Simulation summary

compound & space group & method & calculated energy band gap [eV] \\
\hline
RhSb & Pnma & r2SCAN meta-GGA & 0.0 \\